crystal & space group & case & method & remark & result \\
\hline
Sr2Ca2NiCo3 & #25 & superlattice with a 1 + 1 repeat & BEEF-vdW & - & net magnetization 0.3 Bohr magnetons per atom \\
Ta4FeP & #124 & - & optB86b-vdW & doubtful: it includes the strain energy of another functional's geometry & formation energy -0.4 eV per atom \\
ordered Ga0.5Al0.5Se0.5S0.5 & - & 2D form, two monolayers in the same orientation, selenium above selenium & HSE06+D3 & - & calculated minimum direct energy gap 2.942 eV; interlayer binding energy E_b of the two sheets 0.183 J/m^2 \\
Na2NiCuAs2 & #187 & - & GGA-PBEsol & - & incompressibility 49 GPa \\